{"formula": "Si(100)-(2×1), with one H on each dimer atom, after adsorbing 2.5 HF per nm²", "case": "1.18 nm² cell", "xc": "r²SCAN+rVV10", "remark": "a rebuilt layer, which a real surface needn't reach; from a provisional projection", "average H–Si ICOHP of added H bonded to 1 Si [eV]": -5.99, "ICOBI_avg (H–Si) for added H with 1 H–Si bonds": 0.94}
{"formula": "Si0.5Ge0.5(100)-(2×1) with one H per dimer atom, after taking up 0.8 HCl per nm²", "case": "periodic surface cell, 1.23 nm² in area", "xc": "r²SCAN+rVV10", "remark": "a rebuilt layer, which a real surface needn't reach; from a provisional projection; one random arrangement of the alloy", "average H–Si ICOHP of added H bonded to 1 Si [eV]": -5.99, "ICOBI_avg (H–Si) for added H with 1 H–Si bonds": 0.94}
{"formula": "4H-SiC(0001), with one H on each top Si atom, after adsorbing 3.1 HCl per nm²", "case": "periodic surface cell, 0.98 nm² in area", "xc": "r²SCAN+rVV10", "remark": "a rebuilt layer, which a real surface needn't reach; from a provisional projection; on the hexagonally stacked one of this polytype's two terraces", "average H–Si ICOHP of added H bonded to 1 Si [eV]": -6.28, "ICOBI_avg (H–Si) for added H with 1 H–Si bonds": 0.87}